The N_O–Va_O pair in ordered Hf0.5Zr0.5O2 [Pc, #7] (polar orthorhombic phase, Hf and Zr in alternate (001) planes, charge 0, spin 1/2, on the O site with 1 Hf and 2 Zr at a mean 2.11 Å and the O site with 2 Hf and 2 Zr at a mean 2.19 Å, about C1 symmetry, nucleus: Hf with 6 O at 2.06 to 2.27 Å and 1 N at 2.15 Å, 6.1 Å from the atom with the most spin) was studied in PBEsol on HSE06 geometries (remark: the isotropic part lacks core polarization), where its isotropic ¹⁷⁷Hf hyperfine coupling a equals 27.5 MHz and its axial ¹⁷⁷Hf hyperfine coupling b (A∥ = a + 2b) equals 0.93 MHz.
Within PBEsol on HSE06 geometries, Mo_i in monoclinic hafnium(IV) oxide (charge +2, spin 1, about Ci symmetry, nucleus: Hf with 7 O at 2.05 to 2.30 Å and 1 Mo at 2.56 Å, 2.56 Å from the atom with the most spin, mean of 2 alike) (remark: hardly checked against measurements for such a metal; the ground state is unsure; the isotropic part lacks core polarization) is found to have an isotropic ¹⁷⁷Hf hyperfine coupling a of -2.27 MHz and an axial ¹⁷⁷Hf hyperfine coupling b (A∥ = a + 2b) of -0.18 MHz.
Within PBEsol on HSE06 geometries, Va_O in HfSiO4 (hafnium(IV) silicate) [I4_1/amd, #141] (charge +1, spin 1/2, about Cs symmetry, nucleus: Hf with 7 O at 2.02 to 2.26 Å, 3.74 Å from the atom with the most spin) (remark: this charge is never the stable one; the isotropic part lacks core polarization) is found to have an isotropic ¹⁷⁷Hf hyperfine coupling a of 26.1 MHz and an axial ¹⁷⁷Hf hyperfine coupling b (A∥ = a + 2b) of 4.08 MHz.